Simulation summary

Within r2SCAN-D4//ωB97X-D3(BJ), gaseous Ta(O)Me2⁻ (singlet, anion of: dimethyloxotantalum) is found to have an electronic energy of the triplet relative to the singlet of 0.33 eV.
An interstitial O atom in WSi<sub>2</sub> (space group I4/mmm, #139) was studied in PBEsol (remark: not checked against measurements), where its formation energy relative to that of O's most stable site (extreme W-rich limit, where a native defect costs no energy) equals 1.29 eV, its formation energy relative to that of O's most stable site (extreme Si-rich limit, where a native defect costs no energy) equals 3.14 eV and its formation energy relative to that of O's most stable site (chemical potentials midway between their two extremes) equals 0.51 eV.
the gas-phase ion-pair formation e⁻ + SiMe3(nBu) → SiMe3⁻ + nBu⁺ (rearranged) + e⁻ was studied in B2GP-PLYP-D3(BJ)//ωB97X-D3(BJ) (remark: not checked against measurements), where its thermochemical threshold energy at 0 K equals 10.01 eV.
the deprotonation of [Ni(C<sub>2</sub>H<sub>8</sub>N<sub>2</sub>)(H<sub>2</sub>O)<sub>4</sub>]²⁺ in water to give [Ni(C<sub>2</sub>H<sub>8</sub>N<sub>2</sub>)(OH)(H<sub>2</sub>O)<sub>3</sub>]⁺ and H⁺ (ligand, in any protonation state: ethylenediamine) was studied in ωB97M-V/C-PCM//B3LYP-D4 with no outer waters and a literature proton hydration energy (remark: the same calculation in ωB97M-V/SMD missed its lab check), where its pKa at 25 °C equals 10.2.
A Ga atom (neighbours O at 1.81, 1.81 and 1.84 Å; nearest metal In at 3.01 Å; 1.91 Å from the defect) with the most spin in its sphere at an O vacancy (charge +1; the missing O was bonded to 2 In and 2 Ga; nearest metals Ga at 1.9 Å, In at 2.0 Å, In at 2.6 Å, Ga at 2.7 Å and Zn at 3.0 Å) in amorphous In-Ga-Zn-O (In:Ga:Zn = 2:3:1) was studied in r2SCAN (remark: not checked against measurements; a learned potential made the glass; this method's Ga and In couplings were 30 to 70% too small in two measured radicals; the isotropic part lacks core polarization; this form is never the stable one in HSE06), where its isotropic ⁶⁹Ga hyperfine coupling equals 1148 MHz, its principal ⁶⁹Ga hyperfine value (smallest in size) equals 1088 MHz, its principal ⁶⁹Ga hyperfine value (middle in size) equals 1092 MHz and its principal ⁶⁹Ga hyperfine value (largest in size) equals 1264 MHz.
Within harmonic transition-state theory on r2SCAN+rVV10//rev-vdW-DF2, SiBrCl<sub>2</sub>* → SiCl<sub>2</sub>* + Br* on the Si-terminated TaSi<sub>2</sub>(10-12) surface (remark: the same calculation in rev-vdW-DF2 missed its lab check on barriers) is found to have a log10 of the forward rate constant in s⁻¹ (200 °C) of 10.8, a log10 of the forward rate constant in s⁻¹ (300 °C) of 11.1, a log10 of the forward rate constant in s⁻¹ (400 °C) of 11.4 and a log10 of the backward rate constant in s⁻¹ (300 °C, per site at unit coverages) of 7.4.
C on Al's site next to a vacancy of Al in α-Al2O3 (space group R-3c) (charge 0, spin 1, about C1 symmetry, nucleus: O with 4 Al at 1.85 to 2.07 Å, 2.45 Å from the atom with the most spin) was studied in r2SCAN on HSE06 geometries (remark: the ground state is unsure; the sign means little, as η is near 1), where its quadrupole coupling eQVzz/h of ¹⁷O equals 0.74 MHz.
Within r2SCAN, a defect pair of an interstitial N atom and F incorporated on the O sublattice in monoclinic HfO<sub>2</sub> (q = 0, 3-fold coordinated O site, host O–Hf bond lengths 2.04–2.14 Å) (remark: such values missed their lab check) is found to have an initial-state O 1s binding-energy shift from the perfect crystal (one atom 0.7 Å from the defect's centre) of 1.11 eV, an initial-state O 1s binding-energy shift from the perfect crystal (one atom 2.4 Å from the defect's centre) of -0.02 eV, an initial-state O 1s binding-energy shift from the perfect crystal (one atom 2.7 Å from the defect's centre) of -0.26 eV, an initial-state O 1s binding-energy shift from the perfect crystal (one atom 3.0 Å from the defect's centre) of 0.15 eV, an initial-state O 1s binding-energy shift from the perfect crystal (one atom 3.1 Å from the defect's centre) of 0.08 eV and an initial-state O 1s binding-energy shift from the perfect crystal (one atom 3.2 Å from the defect's centre) of -0.09 eV.